DFT results

galena (lead sulphide), (001) in-plane biaxial strain of +1%
functional: PET-OMat-S (machine-learned potential)
E_strain: 2.087 meV atom⁻¹
mean in-plane stress σ_∥ (positive = tensile): 1.204 GPa

alpha-PtO2 (P-3m1), +2.4% biaxial strain in the (0001) plane
functional: DFT-LDA
E_strain: 18.26 meV atom⁻¹
mean in-plane stress σ_∥ (positive = tensile): 11.22 GPa

orthorhombic nickel monosilicide (Pnma, No. 62), (010) in-plane biaxial strain of -2.4%
functional: DFT (PBEsol)
remark: doubtful
E_strain: 7.308 meV atom⁻¹

ordered BaZr0.5Ti0.5O3 (P4/mmm, No. 123), (110) in-plane biaxial strain of -2%
functional: PET-MAD-S 1.6 (machine-learned potential)
E_strain: 12.56 meV atom⁻¹
mean in-plane stress σ_∥ (positive = tensile): -7.604 GPa